crystal  symmetry  method  remark  bulk elastic modulus [GPa]  measured
rhombohedral ZnSnSe$_{2}$  R3m  PBE+D3(BJ)  -  28  -
zinc-blende AlAs  F$\bar{4}$3m  PET-OMAD-S (machine-learned potential)  -  68  bulk modulus = 74 GPa (zincblende)
HfZrSiGeO8  I-4  DFT-PBEsol  -  236  -
monoclinic Bi$_{3}$SbSe$_{3}$Te$_{3}$  Pm  PET-MAD-S 1.6+D3(BJ) (machine-learned potential)  -  32  -
Pb5S4Te  C2/m  PET-OMat-S (machine-learned potential)  -  46  -
diamond-cubic Ge  -  DFT-PBEsol  -  68  bulk modulus = 76.8 GPa
RbKW2O6  Fm-3m  DFT-PBEsol  -  219  -
Al6AsP3Sb2  C2  PET-OMat-S (machine-learned potential)  -  66  -
tetragonal Cu$_{2}$Ni$_{2}$Co  I4/mmm  EAM (force field)  -  142  -
K4NiPdAs4  C2/m  DFT (r2SCAN)  -  24  -
triclinic ordered AgGaS$_{1.5}$Te$_{0.25}$Se$_{0.25}$  P1  PET-OMat-S (machine-learned potential)  -  54  -
ZnCd3O4  P-43m  DFT-PBE  -  100  -
tetragonal AlHf$_{8}$Ge$_{3}$  P422  PET-OMat-S (machine-learned potential)  -  127  -
orthorhombic ordered Zr$_{0.5}$Ti$_{0.5}$Si  Pmc2$_{1}$  PET-OMat-S (machine-learned potential)  -  140  -
rhombohedral ordered Cd$_{0.4}$Hg$_{0.6}$Te  R3m  PET-OMat-S+D3(BJ) (machine-learned potential)  -  40  -
CdSnSi2O7  C2  MACE-MPA-0 (machine-learned potential)  -  146  -
tetragonal ordered Rb$_{0.5}$K$_{0.5}$Br  P4/mmm  DFT-PBE  -  15  -
Ge2SSe  Pmn21  rev-vdW-DF2  -  30  -
tetragonal AuCoMn$_{2}$  P4/mmm  SevenNet-0 (machine-learned potential)  not the ground state; doubtful: it relaxed to a cell whose proportions differ from the given one's by over 8%  172  -
monoclinic MgSiO$_{3}$  C2/m  SevenNet-0+D3(BJ) (machine-learned potential)  -  118  MgSiO3 (perovskite, Pnma): bulk modulus = 264 GPa (single crystal, Brillouin scattering)
Li4Cu3AgS4  I-42m  PET-OMAD-S (machine-learned potential)  -  70  -
GaScAl2N4  Pm  PET-OMat-S (machine-learned potential)  -  167  -
orthorhombic Ni$_{2}$Pt$_{2}$Co  Imm2  EAM (force field)  -  198  -
monoclinic NiFeBa$_{2}$F$_{8}$  Cm  PET-OMat-S (machine-learned potential)  -  57  -